Simulation summary

tetragonal In$_2$Te$_5$ in I4/m / PBEsol / minimum optical phonon frequency ω$_{min}$ at the Γ point (imaginary modes negative) 39.38 1/cm
trigonal ordered InP$_{0.5}$Sb$_{0.5}$ in P3m1, at 3 GPa / PET-MAD-S 1.6 (machine-learned potential) / minimum optical phonon frequency ω$_{min}$ at the Γ point (imaginary modes negative) 39.20 1/cm